ωB97M-V/SMD//B3LYP-D4 with no outer waters predicts that aqueous [Ni(HPO4)(H2O)5] (octahedral, triplet, ligand bound by 1 phosphoryl O, protonated at phosphoryl O; ligand, in any protonation state: phosphate) has a Wiberg bond order from Ni to the ligand's phosphoryl O of 0.21, a min. Ni–O(aqua) Wiberg bond order (WBO) of 0.15 and a max. WBI(Ni–OH2) of 0.17.

r2SCAN gives an interstitial H atom (H_i) in BN (F-43m, No. 216) (in the lowest-energy configuration along its migration path) (remark: not checked against measurements) a V_rel (q = -1, E_F = VBM) of 4.7 Å³ and a relaxation volume in charge state -1 with the Fermi level at the conduction band minimum of 4.1 Å³.

r2SCAN-D4/SMD//B3LYP-D4 gives the aqueous cleavage of the Si-N bond of Si(SiH3)(NH2)2-NHSiH3 (a cluster model of silicon-rich nitride) by H3PO4 (associative pathway, 3 additional explicit waters, etchant concentration 1 mol/L) (remark: this method missed its lab check) a reactant-complex free energy at 25 °C, referenced to the free reactants of -9.7 kJ/mol, a Gibbs energy change from the separated reactants to the first intermediate (adduct) at 25 °C of -65.8 kJ/mol, a free energy of the second transition state (2 hydrogen transfers) with respect to the isolated reactants at 25 °C of -34.9 kJ/mol, a ΔG of the second intermediate vs. separated reactants (adduct, 25 °C) of -40.0 kJ/mol, a ΔG‡ of TS3 (step with 3 H transfers) with respect to the separated reactants at 25 °C of -7.1 kJ/mol and a Gibbs free energy of the third intermediate (adduct) relative to the separated reactants at 25 °C of -42.9 kJ/mol.

transition-state theory on r2SCAN+rVV10 gives dicarbonyl(cyclopentadienyl)cobalt adsorbed on a full inhibitor layer of butanethiol (bound by BuSH → C4H9S* + ½ H2; 5.7 per nm²), less one molecule per cell, on clean (0001) surface of ruthenium (1.57 nm² periodic slab, gas held at 10 Pa) (remark: not checked against measurements; it binds more strongly between the inhibitors; rates may be too high at low temperature; with estimated vibrations) a log10 of the equilibrium fractional coverage of the molecular (non-dissociated) precursor state at 250 °C, ignoring its reactions of -7.8.

r2SCAN+rVV10 gives TiO2(110) (rutile, initially clean) following 1:2 O-to-Br exchange of 5.2 O/nm² (simulation cell with a 1.15 nm² cross-section parallel to the surface) (remark: a rebuilt layer, which a real surface needn't reach; from a provisional projection; sensitive to the slab's thickness) a baseline mean ICOHP per surviving Ti–O back bond, prior to modification, surface Ti that goes on to bond 1 added Br of -4.20 eV and a mean ICOHP of the intact Ti–O back bonds after modification, for surface Ti bonded to 1 added Br of -4.75 eV.

rev-vdW-DF2 predicts that an ordered monolayer of the thiol C11H24S (R-SH → RS* + H*, R = undecyl, H* on a surface anion) on bare (0001) surface of α-Al2O3 (molecular coverage 3.41 nm⁻², 2 per periodic cell) (remark: this kind of calculation missed its lab check; such tilts were far too large) has an average angle between the molecular tails and the surface normal of 52.5 degrees.

r2SCAN+rVV10 gives a polar o-phase (Pca21) Hf0.5Zr0.5O2 (101) film with 8 layers of metal ions and vacuum on both sides (polar axis c, Hf and Zr in alternate planes, at -1.5% biaxial strain, with 1 × (OH⁻ added on the positive face and H⁺ added on the negative face) per 36 Å² cell) (remark: not checked against measurements; sensitive to the arrangement of H; the k-mesh can miss a band edge) a bulk-based EA of the positively polarized surface of 1.75 eV and a χ (bulk CBM, P⁻ surface) of 1.71 eV.

CCSD(T)//PBE0-D3(BJ) predicts that the gas-phase reaction MoCpH(CO)3 + NH3 → MoH(NH2)(CO)3 + CpH (remark: not checked against measurements) has an enthalpy of reaction at 298 K of 241.5 kJ/mol.

PBEsol gives the (41-51) twin boundary of WC (WC structure) (remark: not checked against measurements) a specific grain boundary energy of 3.956 J m⁻².

r2SCAN+rVV10 predicts that polar orthorhombic (Pca21) ZrO2 with Ga on 12.5% of the cation sites and F on 6.25% of the anion sites (stress-free, one quasi-random Zr28Ga4O60F4 cell, uniform polarization reversal with oxygen crossing the cation planes, through Pbcm) (remark: this method missed its lab check; real films switch at far lower fields) has an intrinsic coercive field from the maximum slope of the switching path, forward of 11.5 MV/cm and an E_c,int from the path's maximum slope, backward direction of 12.2 MV/cm.

r2SCAN + T-matrix gives In substituting for Be (In_Be) in bromellite (BeO) (q = -1) (remark: not checked against measurements; the defect's scattering is probably a little low; a weak resonance can come from the cell's size) a ν_res for phonon scattering of 3.3 THz.

HSE06 gives an Al–O defect pair (Al_Si–O_i) in beta-Si3N4 (ground-state configuration in each charge state) (remark: the supercell may bias an open shell's anisotropy; not checked against measurements) a hydrostatic strain-induced shift in formation energy for charge state q = 0 at ΔV/V = -1.5% of 167 meV, a hydrostatic strain-induced shift in formation energy for charge state q = 0 at ΔV/V = +1.5% of -167 meV, a formation energy at -2% (001) biaxial strain relative to the unstrained crystal, q = 0 of 297 meV, a formation energy at +2% (001) biaxial strain relative to the unstrained crystal, q = 0 of -310 meV, a ΔE_form (-1% strain, uniaxial stress ∥ [100], q = 0, most stable orientation) of 36 meV and a ΔE_form (+1% strain, uniaxial stress ∥ [100], q = 0, most stable orientation) of -47 meV.

B2GP-PLYP-D3(BJ)//ωB97X-D3(BJ) predicts that the EI fragmentation Co(CO)2(NO)(OH2) + e⁻ → [NO]⁺ + Co(CO)2(OH2) + 2e⁻ (gas phase) (remark: not checked against measurements; spin-contaminated) has a thermochemical threshold E_th(0 K) of 11.39 eV.

a mean-field microkinetic model on rev-vdW-DF2 (worse than guessing on published processes) predicts that thermal atomic layer deposition of MoSi2 from Mo(PF3)6 followed by SiH3N(CH3)2 on the Si-terminated (112) surface of tetragonal MoSi2 (doses: 10 Pa for 2 s then 100 Pa for 10 s, with 5 s purges) (remark: this model missed its lab check; saturation is unsure, as dense layers rebuild the surface; no growth of MoSi2, with solid Si3N4 favoured; that may be false, as this functional puts deposition too far uphill; not yet steady) has a net Mo GPC at 100 °C of 0.00 atoms/nm² and a net Si GPC at 100 °C of 0.00 atoms/nm².

r2SCAN gives an O atom (bonded to 1 In and 3 Zn at 1.92 to 2.12 Å) in amorphous InGaZnO4 cooled from the melt at 270 K/ps (non-defective cell, melt-quench realization 3) (remark: such values missed their lab check; a learned potential made the glass) a ¹⁷O NMR quadrupolar coupling parameter C_Q of 2.44 MHz and a η_Q of 0.82.

r2SCAN+rVV10 predicts that the etch reaction ScF3(s) + 3 HI(g) → ScI3(g) + 3 HF(g) of solid ScF3 (Pm-3m) has an overall reaction energy per atom removed of 4.38 eV.

harmonic transition-state theory on RPBE//rev-vdW-DF2 predicts that the reaction CHCNH2* → CCNH2* + H* on Co(0001) has a log10 of the forward rate constant in s⁻¹ at 200 °C of 3.9, a log10 of the forward rate constant in s⁻¹ at 300 °C of 5.6, a log10 of the forward rate constant in s⁻¹ at 400 °C of 6.9, a base-10 logarithm of the per-site reverse rate constant in s⁻¹ at 300 °C and unit coverages of 7.6 and a log10 of the reactive sticking coefficient at 300 °C of 0.0.

HSE06 gives Si substituting for C close to the interface between SiO2 and 4H-SiC(11-20) (0.3 Å into the 4H-SiC from interface 2, at a site bonded to 1 O + 3 Si) (remark: one site in one model; a metastable level; includes a wider rearrangement of the stack; its depth differs with its charge; this method missed its lab check; includes rebonding) a fixed-geometry -1 → -2 level above the valence-band edge of 4H-SiC of 3.54 eV, an E(q = -2, geometry of q = -1) − E(q = -2, relaxed geometry) of 0.72 eV, a fixed-geometry -2 → -1 level above the valence-band edge of 4H-SiC of 1.75 eV, an E(q = -1, geometry of q = -2) − E(q = -1, relaxed geometry) of 1.07 eV and a mass-weighted displacement ΔQ between charge states -1 and -2 of 16.4 amu^½ Å.

transition-state theory with Eckart tunneling on PW6B95-D3(BJ)//ωB97X-D3(BJ) predicts that the insertion reaction HfF4 + SiH2 → Hf(SiH2F)F3 in the gas phase (remark: the same calculation in ωB97M-V missed its lab check on rates; in ωB97M-V at 300 °C it's limited by collisions, so only an upper bound; overstated, as the saddle lies below the reactants; may be far slower at low pressure) has a base-10 logarithm of the limiting high-pressure rate constant k_∞ in cm³ molecule⁻¹ s⁻¹ at 100 °C of -9.4, a base-10 logarithm of the limiting high-pressure rate constant k_∞ in cm³ molecule⁻¹ s⁻¹ at 200 °C of -9.3, a base-10 logarithm of the limiting high-pressure rate constant k_∞ in cm³ molecule⁻¹ s⁻¹ at 300 °C of -9.3 and a base-10 logarithm of the limiting high-pressure rate constant k_∞ in cm³ molecule⁻¹ s⁻¹ at 400 °C of -9.2.

HISS predicts that Ga-vacancy defect near the interface of a pseudomorphically strained Al0.5Ga0.5N epilayer on GaN(0001) (interface 2: N-polar GaN(000-1) in contact with Al0.5Ga0.5N, site 6.0 Å into Al0.5Ga0.5N with 4 N neighbours) (remark: one site in one model; the defect moves or rebonds away from this site; a broken-symmetry spin state; the same calculation in HSE06 missed its lab check) has an effective correlation energy U_eff at charge state +2 of -1.25 eV and an effective correlation energy U_eff at charge state +1 of 1.28 eV.

ωB97M-V//ωB97X-D3(BJ) gives the gas-phase ion-pair formation e⁻ + GaCl(OEt) → Ga(OEt)⁺ + Cl⁻ + e⁻ (remark: not checked against measurements) a thermochemical threshold E_th(0 K) of 7.31 eV.

harmonic transition-state theory on RPBE//rev-vdW-DF2 gives dissociation of adsorbed Ni(CH2CHCH2) into adsorbed Ni(CH2CHCH) and an adsorbed H atom on Ni-terminated δ-Ni2Si(100) (axes b < a < c) a log10 of the forward rate constant in s⁻¹ at 200 °C of 4.9, a log10 of the forward rate constant in s⁻¹ at 300 °C of 6.3, a log10 of the forward rate constant in s⁻¹ at 400 °C of 7.2 and a base-10 logarithm of the per-site reverse rate constant in s⁻¹ at 300 °C and unit coverages of 10.3.

r2SCAN gives an In atom (bonded to 5 O; 3.97 Å from the defect) at an O vacancy (charge +2; the missing O was bonded to 2 In, 1 Ga and 1 Zn; nearest metals Ga at 2.1 Å, In at 2.3 Å, Zn at 2.5 Å, In at 2.7 Å and Ga at 3.6 Å) in amorphous In-Ga-Zn oxide (In:Ga:Zn = 1:3:2) (remark: such values missed their lab check, which had only other elements; a learned potential made the glass; includes a lasting rearrangement of the glass) a ¹¹⁵In NQCC (C_Q) of -153 MHz and a η_Q of 0.46.

PBE0-D3(BJ) predicts that the gas-phase reaction Al(NEtMe)3 + NH3 → Al(NH2)(NEtMe)2 + HNEtMe (remark: not checked against measurements; the saddle lies below the separated products; the reactants first form a complex; the barrier from the reactants' complex may be much higher) has an enthalpy of activation at 298 K (one step, relative to separated reactants) of -44.9 kJ/mol and an activation entropy at 298 K and 1 bar for a single step, relative to separated reactants of -162 J/(mol K).